Computed values

ScBiSr2O6 (P21/c), hole carriers
functional: HSE06 with spin–orbit coupling
S (300 K, doping 1e+18 cm⁻³): 770 uV/K
S (300 K, doping 1e+19 cm⁻³): 572 uV/K
S (300 K, doping 1e+20 cm⁻³): 377 uV/K
S (300 K, doping 1e+21 cm⁻³): 192 uV/K

Rb2Bi2Se3O9F2 (Cm), hole carriers
functional: HSE06 with spin–orbit coupling
S (300 K, doping 1e+18 cm⁻³): 653 uV/K
S (300 K, doping 1e+19 cm⁻³): 455 uV/K
S (300 K, doping 1e+20 cm⁻³): 259 uV/K
S (300 K, doping 1e+21 cm⁻³): 77 uV/K

Cu2CdSnSeS3 (Cm), holes
functional: HSE06 with spin–orbit coupling
S (300 K, doping 1e+18 cm⁻³): 537 uV/K
S (300 K, doping 1e+19 cm⁻³): 346 uV/K
S (300 K, doping 1e+20 cm⁻³): 184 uV/K
S (300 K, doping 1e+21 cm⁻³): 61 uV/K

ScSiSe3 (R-3), holes
functional: r2SCAN with spin–orbit coupling
remark: The undoped crystal's own electrons and holes change the coefficient by 10 μV/K or more up to 10¹⁸ per cm³ at 900 K, and the second set's often at heavier doping and lower temperature too. Those values hang on the gap, and on giving electrons and holes the same relaxation time. r2SCAN usually makes a gap too narrow. HSE06 gives these bands a gap of 2.02 eV
S (300 K, doping 1e+18 cm⁻³): 702 uV/K
S (300 K, doping 1e+19 cm⁻³): 503 uV/K
S (300 K, doping 1e+20 cm⁻³): 307 uV/K
S (300 K, doping 1e+21 cm⁻³): 128 uV/K

Pr2O2S (P-3m1), hole carriers
functional: HSE06 hybrid DFT
S (300 K, doping 1e+18 cm⁻³): 615 uV/K
S (300 K, doping 1e+19 cm⁻³): 417 uV/K
S (300 K, doping 1e+20 cm⁻³): 224 uV/K
S (300 K, doping 1e+21 cm⁻³): 68 uV/K

RuSr2H6 (Fm-3m), negative charge carriers (e⁻)
functional: r2SCAN with spin–orbit coupling
S (300 K, doping 1e+18 cm⁻³): -551 uV/K
S (300 K, doping 1e+19 cm⁻³): -354 uV/K
S (300 K, doping 1e+20 cm⁻³): -170 uV/K
S (300 K, doping 1e+21 cm⁻³): -50 uV/K

Lu2O4 (C2/m), negative charge carriers (e⁻)
functional: r2SCAN with spin–orbit coupling
S (300 K, doping 1e+18 cm⁻³): -727 uV/K
S (300 K, doping 1e+19 cm⁻³): -528 uV/K
S (300 K, doping 1e+20 cm⁻³): -331 uV/K
S (300 K, doping 1e+21 cm⁻³): -144 uV/K

BiSr4AsO (I4mm), hole carriers
functional: HSE06 with spin–orbit coupling
S (300 K, doping 1e+18 cm⁻³): 433 uV/K
S (300 K, doping 1e+19 cm⁻³): 239 uV/K
S (300 K, doping 1e+20 cm⁻³): 70 uV/K
S (300 K, doping 1e+21 cm⁻³): 25 uV/K

Ga2Mg2S5 (P-3m1), negative charge carriers (e⁻)
functional: HSE06 with spin–orbit coupling
S (300 K, doping 1e+18 cm⁻³): -318 uV/K
S (300 K, doping 1e+19 cm⁻³): -141 uV/K
S (300 K, doping 1e+20 cm⁻³): -38 uV/K

BaBr2O6 (C2/c), negative charge carriers (e⁻)
functional: HSE06 with spin–orbit coupling
S (300 K, doping 1e+18 cm⁻³): -657 uV/K
S (300 K, doping 1e+19 cm⁻³): -458 uV/K
S (300 K, doping 1e+20 cm⁻³): -261 uV/K
S (300 K, doping 1e+21 cm⁻³): -77 uV/K

BaZnSi3O8 (P-1), electrons
functional: r2SCAN with spin–orbit coupling
S (300 K, doping 1e+18 cm⁻³): -398 uV/K
S (300 K, doping 1e+19 cm⁻³): -208 uV/K
S (300 K, doping 1e+20 cm⁻³): -66 uV/K

α-Hg2MoO4 (C2/c), electrons
functional: HSE06 with spin–orbit coupling
S (300 K, doping 1e+18 cm⁻³): -575 uV/K
S (300 K, doping 1e+19 cm⁻³): -378 uV/K
S (300 K, doping 1e+20 cm⁻³): -191 uV/K
S (300 K, doping 1e+21 cm⁻³): -58 uV/K

In2SeS (R3m), holes
functional: HSE06 with spin–orbit coupling
S (300 K, doping 1e+18 cm⁻³): 488 uV/K
S (300 K, doping 1e+19 cm⁻³): 292 uV/K
S (300 K, doping 1e+20 cm⁻³): 118 uV/K
S (300 K, doping 1e+21 cm⁻³): 27 uV/K

TiZnF6 (R-3), hole carriers
functional: r2SCAN with spin–orbit coupling
S (300 K, doping 1e+18 cm⁻³): 783 uV/K
S (300 K, doping 1e+19 cm⁻³): 585 uV/K
S (300 K, doping 1e+20 cm⁻³): 387 uV/K
S (300 K, doping 1e+21 cm⁻³): 198 uV/K

CaTiN2 (Pmmn), holes
functional: HSE06 with spin–orbit coupling
S (300 K, doping 1e+18 cm⁻³): 436 uV/K
S (300 K, doping 1e+19 cm⁻³): 245 uV/K
S (300 K, doping 1e+20 cm⁻³): 107 uV/K
S (300 K, doping 1e+21 cm⁻³): 41 uV/K

MgKSb (P4/nmm), hole carriers
functional: r2SCAN with spin–orbit coupling
S (300 K, doping 1e+18 cm⁻³): 499 uV/K
S (300 K, doping 1e+19 cm⁻³): 301 uV/K
S (300 K, doping 1e+20 cm⁻³): 118 uV/K
S (300 K, doping 1e+21 cm⁻³): 39 uV/K

SbOF3 (P-1), hole carriers
functional: HSE06 with spin–orbit coupling
remark: The holes are so heavy that they may hop rather than move in bands, which the calculation assumes
S (300 K, doping 1e+18 cm⁻³): 748 uV/K
S (300 K, doping 1e+19 cm⁻³): 550 uV/K
S (300 K, doping 1e+20 cm⁻³): 352 uV/K
S (300 K, doping 1e+21 cm⁻³): 155 uV/K

AuNa2Sb (Cmcm), negative charge carriers (e⁻)
functional: HSE06 with spin–orbit coupling
S (300 K, doping 1e+18 cm⁻³): -383 uV/K
S (300 K, doping 1e+19 cm⁻³): -198 uV/K
S (300 K, doping 1e+20 cm⁻³): -68 uV/K

Ga5AgSe4S4 (P-42m), negative charge carriers (e⁻)
functional: HSE06 with spin–orbit coupling
S (300 K, doping 1e+18 cm⁻³): -296 uV/K
S (300 K, doping 1e+19 cm⁻³): -123 uV/K
S (300 K, doping 1e+20 cm⁻³): -45 uV/K

α-GeSe (Pnma), hole carriers
functional: HSE06 with spin–orbit coupling
S (300 K, doping 1e+18 cm⁻³): 539 uV/K
S (300 K, doping 1e+19 cm⁻³): 344 uV/K
S (300 K, doping 1e+20 cm⁻³): 170 uV/K
S (300 K, doping 1e+21 cm⁻³): 57 uV/K

TaAlO4 (Pbcn), hole carriers
functional: r2SCAN with spin–orbit coupling
S (300 K, doping 1e+18 cm⁻³): 658 uV/K
S (300 K, doping 1e+19 cm⁻³): 460 uV/K
S (300 K, doping 1e+20 cm⁻³): 268 uV/K
S (300 K, doping 1e+21 cm⁻³): 109 uV/K

MoAl6Cd4O16 (I-43m), hole carriers
functional: r2SCAN with spin–orbit coupling
remark: The holes are so heavy that they may hop rather than move in bands, which the calculation assumes
S (300 K, doping 1e+18 cm⁻³): 769 uV/K
S (300 K, doping 1e+19 cm⁻³): 570 uV/K
S (300 K, doping 1e+20 cm⁻³): 372 uV/K
S (300 K, doping 1e+21 cm⁻³): 176 uV/K

Ca4Te2SeS (P2/m), negative charge carriers (e⁻)
functional: r2SCAN with spin–orbit coupling
S (300 K, doping 1e+18 cm⁻³): -493 uV/K
S (300 K, doping 1e+19 cm⁻³): -298 uV/K
S (300 K, doping 1e+20 cm⁻³): -125 uV/K
S (300 K, doping 1e+21 cm⁻³): -31 uV/K

NaH2AsO4·H2O (P21/m), holes
functional: HSE06 with spin–orbit coupling
remark: The holes are so heavy that they may hop rather than move in bands, which the calculation assumes
S (300 K, doping 1e+18 cm⁻³): 780 uV/K
S (300 K, doping 1e+19 cm⁻³): 582 uV/K
S (300 K, doping 1e+20 cm⁻³): 384 uV/K
S (300 K, doping 1e+21 cm⁻³): 189 uV/K